{"formula": "HfGaGe", "sg": "Cmcm", "xc": "r2SCAN", "volume-normalised absorption cross-section of a small spherical particle in water over 400–700 nm [μm²/μm³]": 9.5, "volume-normalised absorption cross-section of a small spherical particle in water over 700–1350 nm [μm²/μm³]": 6.1}
{"formula": "Ba2ZnGa2", "sg": "Immm", "xc": "r2SCAN", "volume-normalised absorption cross-section of a small spherical particle in water over 400–700 nm [μm²/μm³]": 17, "volume-normalised absorption cross-section of a small spherical particle in water over 700–1350 nm [μm²/μm³]": 6.0}
{"formula": "ZrAl3-type MnPd3", "xc": "r2SCAN", "volume-normalised absorption cross-section of a small spherical particle in water over 400–700 nm [μm²/μm³]": 15, "volume-normalised absorption cross-section of a small spherical particle in water over 700–1350 nm [μm²/μm³]": 4.2}
{"formula": "Nb2CrRu", "sg": "Fm-3m", "xc": "r2SCAN", "volume-normalised absorption cross-section of a small spherical particle in water over 400–700 nm [μm²/μm³]": 8.4, "volume-normalised absorption cross-section of a small spherical particle in water over 700–1350 nm [μm²/μm³]": 2.0}
{"formula": "ErCo3Si2", "sg": "Imma", "xc": "r2SCAN", "volume-normalised absorption cross-section of a small spherical particle in water over 400–700 nm [μm²/μm³]": 16, "volume-normalised absorption cross-section of a small spherical particle in water over 700–1350 nm [μm²/μm³]": 5.3}
{"formula": "ScZrRh6", "sg": "P63/mmc", "xc": "r2SCAN", "volume-normalised absorption cross-section of a small spherical particle in water over 400–700 nm [μm²/μm³]": 13, "volume-normalised absorption cross-section of a small spherical particle in water over 700–1350 nm [μm²/μm³]": 3.1}
{"formula": "La4BiAs2P", "sg": "P2/m", "xc": "r2SCAN+rVV10", "volume-normalised absorption cross-section of a small spherical particle in water over 400–700 nm [μm²/μm³]": 10, "volume-normalised absorption cross-section of a small spherical particle in water over 700–1350 nm [μm²/μm³]": 4.9}
{"formula": "CaSc2Rh3", "sg": "P4/mmm", "xc": "r2SCAN", "volume-normalised absorption cross-section of a small spherical particle in water over 400–700 nm [μm²/μm³]": 27, "volume-normalised absorption cross-section of a small spherical particle in water over 700–1350 nm [μm²/μm³]": 5.2}
{"formula": "Sc2TaCo3", "sg": "Cmmm", "xc": "r2SCAN", "volume-normalised absorption cross-section of a small spherical particle in water over 400–700 nm [μm²/μm³]": 9.7, "volume-normalised absorption cross-section of a small spherical particle in water over 700–1350 nm [μm²/μm³]": 6.3}
{"formula": "Y5PtAg4", "sg": "P4/mmm", "xc": "r2SCAN", "volume-normalised absorption cross-section of a small spherical particle in water over 400–700 nm [μm²/μm³]": 34, "volume-normalised absorption cross-section of a small spherical particle in water over 700–1350 nm [μm²/μm³]": 7.2}
{"formula": "Ni2IrGa3", "sg": "P4/mmm", "xc": "r2SCAN", "volume-normalised absorption cross-section of a small spherical particle in water over 400–700 nm [μm²/μm³]": 20, "volume-normalised absorption cross-section of a small spherical particle in water over 700–1350 nm [μm²/μm³]": 6.9}
{"formula": "LuPt", "sg": "Pnma", "xc": "r2SCAN", "volume-normalised absorption cross-section of a small spherical particle in water over 400–700 nm [μm²/μm³]": 17, "volume-normalised absorption cross-section of a small spherical particle in water over 700–1350 nm [μm²/μm³]": 5.7}
{"formula": "Sr3Mn2GaO9", "sg": "P-3m1", "xc": "r2SCAN+U", "volume-normalised absorption cross-section of a small spherical particle in water over 400–700 nm [μm²/μm³]": 8.8, "volume-normalised absorption cross-section of a small spherical particle in water over 700–1350 nm [μm²/μm³]": 2.1}
{"formula": "Ta4CrMn", "sg": "P4/mmm", "xc": "r2SCAN", "volume-normalised absorption cross-section of a small spherical particle in water over 400–700 nm [μm²/μm³]": 8.9, "volume-normalised absorption cross-section of a small spherical particle in water over 700–1350 nm [μm²/μm³]": 4.4}
{"formula": "BaMg6Sn2", "sg": "P4/mmm", "xc": "r2SCAN", "volume-normalised absorption cross-section of a small spherical particle in water over 400–700 nm [μm²/μm³]": 13, "volume-normalised absorption cross-section of a small spherical particle in water over 700–1350 nm [μm²/μm³]": 3.7}
{"formula": "Zr4GaC2As", "sg": "P-6m2", "xc": "r2SCAN", "volume-normalised absorption cross-section of a small spherical particle in water over 400–700 nm [μm²/μm³]": 14, "volume-normalised absorption cross-section of a small spherical particle in water over 700–1350 nm [μm²/μm³]": 6.4}
{"formula": "Fe4CuZn4", "sg": "I4/mmm", "xc": "r2SCAN", "volume-normalised absorption cross-section of a small spherical particle in water over 400–700 nm [μm²/μm³]": 20, "volume-normalised absorption cross-section of a small spherical particle in water over 700–1350 nm [μm²/μm³]": 5.4}
{"formula": "SrPdAl4", "sg": "Pmma", "xc": "r2SCAN", "volume-normalised absorption cross-section of a small spherical particle in water over 400–700 nm [μm²/μm³]": 10, "volume-normalised absorption cross-section of a small spherical particle in water over 700–1350 nm [μm²/μm³]": 3.3}
{"formula": "SrPdSb", "sg": "I41md", "xc": "r2SCAN+rVV10", "volume-normalised absorption cross-section of a small spherical particle in water over 400–700 nm [μm²/μm³]": 24, "volume-normalised absorption cross-section of a small spherical particle in water over 700–1350 nm [μm²/μm³]": 12}
{"formula": "AsP2", "sg": "C2/m", "xc": "r2SCAN+rVV10", "volume-normalised absorption cross-section of a small spherical particle in water over 400–700 nm [μm²/μm³]": 9.0, "volume-normalised absorption cross-section of a small spherical particle in water over 700–1350 nm [μm²/μm³]": 6.2}
{"formula": "Y2Ru2Ir3B4", "sg": "Fmmm", "xc": "r2SCAN", "volume-normalised absorption cross-section of a small spherical particle in water over 400–700 nm [μm²/μm³]": 14, "volume-normalised absorption cross-section of a small spherical particle in water over 700–1350 nm [μm²/μm³]": 6.0}
{"formula": "BaBi3", "sg": "Pm-3m", "xc": "r2SCAN+rVV10", "volume-normalised absorption cross-section of a small spherical particle in water over 400–700 nm [μm²/μm³]": 19, "volume-normalised absorption cross-section of a small spherical particle in water over 700–1350 nm [μm²/μm³]": 2.9}
{"formula": "SrLa2Ni2", "sg": "P4/mbm", "xc": "r2SCAN", "volume-normalised absorption cross-section of a small spherical particle in water over 400–700 nm [μm²/μm³]": 18, "volume-normalised absorption cross-section of a small spherical particle in water over 700–1350 nm [μm²/μm³]": 5.6}
{"formula": "NiAuAl", "sg": "I4mm", "xc": "r2SCAN", "volume-normalised absorption cross-section of a small spherical particle in water over 400–700 nm [μm²/μm³]": 23, "volume-normalised absorption cross-section of a small spherical particle in water over 700–1350 nm [μm²/μm³]": 5.0}